Simulation summary

| Crystal | Space group | Case | Theory | Remark | Result | expt. |
|---|---|---|---|---|---|---|
| ordered Mg0.75Cd0.25 | - | film, in (111) orientation,, around 8 Å in thickness | rSCAN | - | calculated Eg 0.00 eV | - |
| NiW | - | film, in (110) orientation,, roughly 9 Å in thickness, outermost W sites occupied by Pt | PBE | - | vacuum work function 4.98 eV | - |
| trigonal ordered MoS1.5Te0.5 | #156 | - | PBE+D3(BJ) | - | length of lattice vector a 3.231 Å; lattice constant c 12.47 Å | - |
| rutile TiO2 | #136 | (001) face, 4.4 Å slab | PET-OMat-S (machine-learned potential) | - | surface energy σ 1.82 J/m2 | TiO2 (rutile, P42/mnm): mean surface energy = 2.2 J/m² (surface enthalpy) |
| cubic Pd2Si | #225 | substitutional copper on the palladium site, 1/16 substitution | r2SCAN | doubtful: the average over energy may be far from the value at the Fermi level itself, and can even change the other way | DOS within ~0.4 eV of EF 0.450 states/eV per atom | - |
| monoclinic SiGe2N4 | #11 | - | RPBE | - | directional harmonic mean hole mass ⟨1/mh*⟩⁻¹ 1.520 m₀ | - |
| WMoSi4 | C2/m | (100) surface, 15.7 Å film | PBEsol | - | vacuum work function 4.52 eV | - |
| monoclinic ScGa2AlO6 | #8 | neutral vacant oxygen site (next to 1 Ga), vs. pure elements, 30 atoms/cell | LDA | doubtful: it includes the strain energy of another functional's geometry | energy of formation 5.16 eV | - |